DFT results

crystal; space group; case; method; remark; surface energy [J m⁻²]; experimental value
In3Lu(111) surface; #221; film 5.2 angstroms in thickness; DFT (PBEsol); -; 0.89; -
black orthorhombic CsI3Pb(010) surface; -; film 9.8 angstroms in thickness; WC; doubtful: it includes the strain energy of another functional's geometry; 0.19; -
α-Zr; P63/mmc; (11-20) surface, 11.1 Å film; PET-OMAD-S (machine-learned potential); -; 1.79; Zr (α (hcp), P63/mmc): mean surface energy = 1.9 J/m²
face-centered cubic Pt(110) surface; -; film 4.2 angstroms in thickness; DFT (PBEsol); -; 2.40; Pt (Fm-3m): mean surface energy = 2.28 J/m² (at the melting point)